Computed values

m-HfO2(-111) with surface hydroxyls present as bridging OH (2.3 nm⁻²) and terminal OH (2.3 nm⁻²), reaction O-H* + RuO4 → O-RuO3(OH)*, 1.31 nm² cell by rev-vdW-DF2//r2SCAN+rVV10 (remark: r2SCAN+rVV10 missed its lab check on barriers; a lower path may exist; the reference surface relaxed to a lower form; the surface rearranged as it relaxed) => transition-state energy relative to the separated reactants 0.05 eV
SiOCH model surface of methylated a-SiO2 (2.8 Si-CH3/nm², 1.4 OH/nm²), reaction OH* + Si(OH)(OtBu)3 → C12H27O4Si* + H2O (Si(OH)(OtBu)3 = tris(tert-butoxy)(hydroxy)silane) at a full inhibitor layer of (dimethylamino)trimethylsilane (bound by SiMe3(NMe2) + H* → SiC3H9* + C2H7N; 0.7 per nm²), 1.45 nm² cell by rev-vdW-DF2//r2SCAN+rVV10 (remark: not checked against measurements; one patch of a glass that a learned potential made; the slab may have a lower form) => transition-state energy relative to the separated reactants 0.93 eV, E_a from the adsorbed state 1.80 eV, TS energy on the inhibited surface relative to that on the uninhibited surface, each at its best site 0.45 eV, ΔE, separated reactants → adsorbed products 0.65 eV, overall reaction energy, separated reactants to separated products 0.37 eV
pristine Cu(111), reaction C12H28NSi* + H2 → SiMe2(nOct)(NMe2) + H* at a full inhibitor layer of (dimethylamino)dimethyl(octyl)silane (bound by SiMe2(nOct)(NMe2) → SiC12H28N* + ½ H2; 1.3 per nm²), 1.48 nm² cell by rev-vdW-DF2//r2SCAN+rVV10 (remark: r2SCAN+rVV10 missed its lab check on layers' densities and losses; crowded by its periodic images) => transition-state energy relative to the separated reactants 0.60 eV, largest barrier from a minimum on the path itself 0.85 eV
NH2/H-terminated Si(100)-(2×1) (one of each per dimer, all NH2 on the same side of the dimer row), reaction [C4H9S]* + HfCl4 → Cl* + [C4H9S]HfCl3 at a full inhibitor layer of butanethiol (bound by BuSH + NH2* → C4H9S* + NH3; 3.4 per nm²), 1.18 nm² cell by optB88-vdW//r2SCAN+rVV10 (remark: not checked against measurements; an unconfirmed saddle) => transition-state energy relative to the separated reactants 0.30 eV, E_a from the adsorbed state 1.29 eV